| Formula | Case | Functional | Remark | Result |
|---|---|---|---|---|
| TiN(111) capped by 1 ML O in the next-layer N positions, with one in three O bearing H | reaction butanal → C4H7O* + H* (by C-H scission), slab cell with a surface area of 0.93 nm² | rev-vdW-DF2//r²SCAN+rVV10 | not checked against measurements | final-state energy with products adsorbed, relative to reactants at infinite separation 1.91 eV |
| NO* → N* + O* on Si-terminated Mo3Si(110) | - | r²SCAN+rVV10//rev-vdW-DF2 | not checked against measurements | ΔEr (each adsorbed species calculated separately) -2.21 eV |
| β-Si3N4(0001) with 6.0 Si-H and 6.0 NH per nm² | reaction aniline → NHPh* + H* (by N-H scission, opening one of the surface's Si-N bonds), 1.50 nm² cell | HSE06-D3(BJ)//r²SCAN+rVV10 | not checked against measurements | final-state energy with products adsorbed, relative to reactants at infinite separation 0.97 eV |
| the reaction MoCl4* → MoCl3* + Cl* on Mo(111) | - | RPBE//rev-vdW-DF2 | this method puts whole depositions too far uphill | ΔEr (each adsorbed species calculated separately) -2.28 eV |
| the reaction Al(Me-amd)(C2H5)2* → Al(Me-amd)(C2H5)* + C2H5* on Al/Sc-terminated Al3Sc(111) | Me-amd: N,N'-dimethylacetamidinate | r²SCAN+rVV10//rev-vdW-DF2 | this method puts whole depositions too far uphill | ΔEr (each adsorbed species calculated separately) -0.37 eV |
| dissociation of adsorbed CH2OH into adsorbed CH2 and OH on the Si-terminated Mo5Si3(110) surface | - | optB88-vdW//rev-vdW-DF2 | not checked against measurements | ΔEr (each adsorbed species calculated separately) -1.29 eV |
| otherwise clean silicon (001)-(2×1) surface whose top atomic layer is germanium | reaction SiHCl* → Si* + HCl(g) (elimination from an adsorbed fragment; the group's Cl leaves with one of its own H atoms) bridging the two atoms of one dimer (Ge and Ge), lateral cell area of 2.36 nm² | HSE06-D3(BJ)//r²SCAN+rVV10 | not checked against measurements | energy of reaction to the separated products 2.27 eV; reaction energy to the adsorbed products, before desorption 1.89 eV; energy of desorption of the gaseous product 0.38 eV |
| loss of one H atom from adsorbed CH3CH(CH3)CH3 to the surface, forming CH3C(CH3)CH3* and H*, on Si-terminated WSi2(112) in the tetragonal phase | - | rev-vdW-DF2 | not checked against measurements | ΔEr (each adsorbed species calculated separately) -0.85 eV |
| NHNH* → 2 NH* on Ru(10-15) | - | rev-vdW-DF2 | not checked against measurements | ΔEr (each adsorbed species calculated separately) -1.46 eV |
| reaction Ti(N(CH3)2)3(Cp)* → Ti(CH3NCH2)(N(CH3)2)2(Cp)* + H* on Si-terminated C54-TiSi2(111) | - | rev-vdW-DF2 | this method puts whole depositions too far uphill | ΔEr (each adsorbed species calculated separately) 0.16 eV |
| hydrogenated amorphous silicon carbonitride (a-SiCN:H, 39 at.% H, Si36N22C28H54 cell) | reaction Si-CH3 + CH3OH → Si-OCH3 + CH4 of one molecule with one Si-CH3 bond, at a typical Si–C linkage of 1.86 Å, target Si bonded to 3 N and 1 C, leaving C to 3 H and 1 Si, with Si–C–X angles of 109°, 112° and 113° | PBE0-D3(BJ) on r²SCAN+rVV10 geometries | the same calculation in r2SCAN+rVV10 missed its lab check on reaction energies; the glass is a bond-switching model | energy change on reaction (starting from the free gas and the empty glass, by-product lost to the gas phase, negative if energetically favoured) -1.26 eV |
| clean W(110) surface | reaction MoCl5 → MoCl4* + Cl* at a full inhibitor layer of butylamine (bound by BuNH2 → C4H10N* + ½ H2; 6.1 per nm²), less one molecule per cell,, slab cell with a surface area of 1.48 nm² | optB88-vdW//r²SCAN+rVV10 | not checked against measurements; other bonds change too; the inhibitors move aside, over an unknown barrier | final-state energy with products adsorbed, relative to reactants at infinite separation -2.92 eV |
| reaction H2O* + O* → 2 OH* on Si-terminated IrSi(011) (axes b < a < c) | - | r²SCAN+rVV10//rev-vdW-DF2 | not checked against measurements | ΔEr (each adsorbed species calculated separately) -2.09 eV |
| amorphous Si2N2O substrate exposing 1.7 NH2, 3.4 OH and 3.4 NH sites per square nanometer | reaction N-H* + Si2H6 → N-SiH3* + SiH4, slab cell with a surface area of 1.18 nm² | rev-vdW-DF2//r²SCAN+rVV10 | not checked against measurements; its edge-sharing tetrahedra may be unusually reactive; one patch of a glass that a learned potential made; the slab has a lower form | final-state energy with products adsorbed, relative to reactants at infinite separation -0.67 eV; overall reaction energy, separated reactants to separated products -0.43 eV; energy required to desorb the gaseous product 0.24 eV |
| elementary step MoBr2* → MoBr* + Br* on β-Mo2N(001) (Mo/N termination) | - | RPBE//rev-vdW-DF2 | this method puts whole depositions too far uphill | ΔEr (each adsorbed species calculated separately) 0.04 eV |
| reaction Ni(CH2CCH2)* → Ni* + CH2CCH2* on Ni-terminated δ-Ni2Si(100) (axes b < a < c) | - | optB88-vdW//rev-vdW-DF2 | this method puts whole depositions too far uphill | ΔEr (each adsorbed species calculated separately) 0.02 eV |
| hydrogen-passivated silicon (001) 2×1 surface with one buried P atom just under the reaction site | reaction BH3(g) + H* → BH2* + H2(g) (exchange with a surface group; the two bonds swap partners) at a surface Si atom, lateral cell area of 2.36 nm² | RPBE//r²SCAN+rVV10 | not checked against measurements; a state may be no true minimum | reaction energy to the adsorbed product state, referenced to the separated reactants, before desorption -0.15 eV; energy of desorption of the gaseous product -0.11 eV |
| the reaction CN* → C* + N* on Al/Co-terminated CoAl(110) | - | rev-vdW-DF2 | not checked against measurements | ΔEr (each adsorbed species calculated separately) 0.07 eV |
| the reaction Ta(NH3)Cl5* → TaCl5* + NH3* on N-terminated ε-TaN(10-11) | - | optB88-vdW//rev-vdW-DF2 | this method puts whole depositions too far uphill | ΔEr (each adsorbed species calculated separately) -0.93 eV |
| (101) face of α-cristobalite (SiO2) bearing 4.9 chlorine atoms per square nanometer | reaction Mo(CO)6 → Mo(CO)5* + CO, slab cell with a surface area of 1.63 nm² | r²SCAN+rVV10 | not checked against measurements | final-state energy with products adsorbed, relative to reactants at infinite separation 0.81 eV; overall reaction energy, separated reactants to separated products 1.00 eV; energy required to desorb the gaseous product 0.18 eV |
| CH3C(O)NC* + O* → CH2C(O)NC* + OH* step on the (111) surface of Ni | - | rev-vdW-DF2 | not checked against measurements | ΔEr (each adsorbed species calculated separately) 0.93 eV |
| *Al(CH3)3Cl + *Rh(PF3)2 → *Rh(CH3)(PF3)2 + *Al(CH3)2Cl on the mixed Al/Rh-terminated RhAl(110) surface | - | r²SCAN+rVV10//rev-vdW-DF2 | this method puts whole depositions too far uphill; a pose with a barely broken bond is lower | ΔEr (each adsorbed species calculated separately) -0.09 eV |
| F-terminated amorphous HfO2 (6.7 F nm⁻²) | reaction F* + aniline → NHPh* + HF, slab cell with a surface area of 1.19 nm² | rev-vdW-DF2//r²SCAN+rVV10 | not checked against measurements; one patch of a glass that a learned potential made; the slab has a lower form | final-state energy with products adsorbed, relative to reactants at infinite separation 0.11 eV; overall reaction energy, separated reactants to separated products 1.16 eV; energy required to desorb the gaseous product 1.05 eV |
| otherwise bare Si(001)-2×1 with one C atom in the nearest like top site that isn't bonded to the site | reaction SiH2* → SiH* + H* (decomposition of an adsorbed fragment; the group's H moves to a surface Si atom that is bonded to its site) bridging neighbouring atoms of two dimers in one row (Si and Si), lateral cell area of 2.36 nm² | RPBE//r²SCAN+rVV10 | not checked against measurements; a state with two lone dangling bonds may have a lower, spin-polarized form | reaction energy (ΔE_rxn) -0.11 eV |